Computed values

- Hf2Ni (I4/mcm), Cu(Ni) center, 12.5% Cu: WC DOS within ~0.4 eV of EF 1.137 states/eV per atom
- V6IrNi (Pm-3), Mn substituting for Ir, 1 in 4: DFT (r2SCAN) substitution energy 1.76 eV
- Au3Cd5 (C2/c): r2SCAN+SOC DOS within ~0.4 eV of EF 0.215 states/eV per atom
- ordered WSe1.5Te0.5 (P3m1), V(W)⁰ center (site 3 of 4), 36-atom cell: rMS-RPBEl (remark: doubtful) net magnetic moment of the simulation cell (spin only) 0.313 μB, maximum local spin moment 0.080 μB
- UHg2 (P6/mmm), (10-10) surface, 13.2 Å film: SevenNet-l3i5 (machine-learned potential) surface energy 0.87 J/m^2
- Y2Hf2N3 (C2/m): EV93 DOS within ~0.2 eV of EF 0.326 states/eV per atom
- AgZn2GaO4 (I-42m), neutral Zn vacancy, 32-atom cell, from the pure elements: SevenNet-0+D3(BJ) (machine-learned potential) E_form 3.81 eV
- L21 GdCu2In(110) surface, 9.3 Å film: PBEsol+U computed E_gap 0.00 eV
- RuSn2 (I4/mcm), Os substituting for Ru, 12.5% Os: hybrid DFT (HSE06) DOS within ~0.4 eV of EF 0.450 states/eV per atom
- PtSnV2Se8 (C2/m), nanosheet, 2 layers: rVV10 (remark: doubtful: the cells may differ in a second way, such as a distortion that only some of them made, so their differences needn't come from the stated change) nearest-neighbor distance averaged over all atoms 2.528 angstrom, vertical distance between the top and bottom atoms 9.325 angstrom, average interlayer distance d 5.918 angstrom
- In4Bi (C2/m), (001) surface, 16.5 Å film: DFT (LDA) (remark: doubtful) DOS within ~0.2 eV of EF 0.457 states/eV per atom
- Ta3Pt4 (I4/mmm): DFT (r2SCAN) DOS within ~0.2 eV of EF 0.433 states/eV per atom
- HfTiInAl (P4mm), Ti(Hf)⁰ center, 32-atom cell: hybrid DFT (HSE06) DOS within ~0.4 eV of EF 0.542 states/eV per atom
- Ru4Ni (Immm), (010) surface, 7.4 Å film: optB86b-vdW DOS within ~0.2 eV of EF 1.407 states/eV per atom
- Sc3RuGa3Ge2 (P31m), W(Sc) center, 1 in 9: hybrid DFT (HSE06) substitution energy 3.77 eV
- stannite-type Cu2HgSnTe4, Si(Te) center, 1 in 16: N12 substitution energy 1.86 eV